Computed values

Within r2SCAN + T-matrix and Boltzmann transport, Er at a substitutional site in diamond cubic Si (space group Fd3̄m, No. 227) (charge state -1, off-center Er, free-carrier scattering neglected, defect concentration 1×10²⁰ cm⁻³) (remark: this method missed its lab check on dopants that give free carriers; rough, as an atom is too loosely held to be harmonic) is found to have a lattice thermal conductivity κL at 200 K of 41.1 W/(m·K), a lattice thermal conductivity κL at 400 K of 30.1 W/(m·K) and a lattice thermal conductivity κL at 600 K of 24.2 W/(m·K).
the elementary step C₂H₄* + * → CH₂CH* + H* on Cu(111) was studied in harmonic transition-state theory on optB88-vdW//rev-vdW-DF2 (remark: the same calculation in rev-vdW-DF2 missed its lab check on barriers), where its log₁₀ of the forward rate constant kf (s⁻¹) at 200 °C equals -1.6, its log₁₀ of the forward rate constant kf (s⁻¹) at 300 °C equals 0.9, its log₁₀ of the forward rate constant kf (s⁻¹) at 400 °C equals 2.7, its log10 of the reverse rate coefficient in s⁻¹ per surface site at 300 °C, for unit coverages of the reacting species equals 7.0 and its log10 of the reactive uptake coefficient per gas-surface collision at T = 300 °C equals -11.3.
Within rev-vdW-DF2//r2SCAN+rVV10, the reaction O-H* + Ru(cymene)(chd) → O-Ru(chd)(cymene·H)* (Ru(cymene)(chd) = (1,3-cyclohexadiene)(p-cymene)ruthenium) at a full inhibitor layer of bis(dimethylamino)dimethylsilane (bound by SiMe2(NMe2)2 + H* → SiC4H12N* + C2H7N; 0.7 per nm²) on methyl-functionalized amorphous SiO₂ (model of SiOCH) with 2.8 Si-CH₃/nm² and 1.4 OH/nm² (supercell area of 1.45 nm²) (remark: not checked against measurements; an unconfirmed saddle; one patch of a glass that a learned potential made; the slab may have a lower form) is found to have an ETS relative to the separated reactants of 1.11 eV, a reaction barrier from the adsorbed state of 1.87 eV and an increase in TS energy caused by the inhibitor, relative to the uninhibited surface, each at its best site of 0.34 eV.
Within hybrid DFT (HSE06), Te-for-P substitution in suspended monolayer black phosphorus (remark: such sites, shapes and spins missed their lab check) is found to have a net spin magnetic moment (q = -1) of 0.0 μB, a minimum Te–P distance for defect charge -1 of 2.48 Å and a Bader charge of Te for the defect in charge state -1 of 0.17 e.